{"formula": "hydroxylated bixbyite In2O3(111) surface with 3.4 bridging OH groups per nm²", "case": "surface O atom (bonded to In, and to Sn of the adsorbate; accepting an H bond from O; 0.7 Å above the adsorbate-free surface's top heavy atom) beside the adsorbed product of the step O-Sn(NMe2)3* + H2O → O-Sn(NMe2)2(OH)* + HNMe2 (earlier: Sn(NMe2)4 binds at O-H and loses NMe2 as HNMe2), at a coverage of 0.56/nm²", "xc": "r2SCAN+rVV10", "remark": "the product may have lower forms", "interatomic distance between bonded O and In atoms [Å]": 2.08, "distance from surface O to the bonded Sn atom of the adsorbate [Å]": 1.96, "r(H···A) as hydrogen-bond acceptor from O–H [Å]": 1.80}